Calculated properties

The (-111) surface of CoNi7Si8 in P-1 was studied in the study of adsorption in HSE06+D4 (starting from r2SCAN's structures), where its adsorption energy of oxygen from HSE06 with the D4 dispersion correction equals -1.66 eV.